Computed values

With RPBE//r2SCAN+rVV10, we obtain for the removal of one surface atom as NiCl2(g) on chlorine-modified NiSi(010) (initially bare, 10.6 adsorbed Cl/nm², Pnma indexing with b as the smallest lattice constant) (1.13 nm² cell) (remark: not checked against measurements; a rebuilt layer, which a real surface needn't reach; an upper bound; the starting surface has a lower form) a lowest removal energy found among the sites, with any ligands supplied by the surface of 2.41 eV.
Calculations on electron-impact cracking of SeOBr2 gas to SeBr2⁺ + O + 2e⁻ with CCSD(T)//ωB97X-D3(BJ) (remark: not checked against measurements) yield a thermodynamic energy threshold E_thr at 0 K of 12.53 eV.